Computed values

At the vdW-DF level, Si3N4 (P63/m) (at 20 GPa, started as P63/m) (remark: doubtful: it includes the strain energy of another functional's geometry) shows an enthalpy relative to the I-43d phase of 13.89 meV per atom.